Computed values

Compound	Space group	Case	Method	Calculated minimum direct band gap [eV]
Bi6O8Se	R-3	with the lattice vectors of Bi6O8S	r²SCAN	2.401